{"formula": "ordered InSe2.5S0.5", "sg": "#1", "case": "uniaxially strained by +1% along [001]", "xc": "rVV10", "strain energy [meV per atom]": 0.260, "tension-positive uniaxial stress [GPa]": 0.292}
{"formula": "Na3GaP2O8", "sg": "#12", "xc": "DFT-PBEsol", "polycrystalline transverse sound velocity [km s⁻¹]": 3.645, "Debye temperature from elastic wave velocities [K]": 540.7}
{"formula": "4H-elemental silver", "case": "-1% (0001) biaxial strain", "xc": "DFT-PBEsol", "lowest optical phonon frequency at Γ (imaginary shown as negative) [cm^-1]": 51.44}
{"formula": "BaPt4Au", "sg": "#187", "xc": "r2SCAN+D3(BJ)-ATM", "ΔHf [eV/atom]": -0.55}